Calculated properties

In2GaSb3 in Cm, neutral interstitial Sb, 30-atom host supercell, chemical potentials taken from the elemental phases by revTPSS (remark: doubtful: it includes the strain energy of another functional's geometry) -> E_form 1.93 eV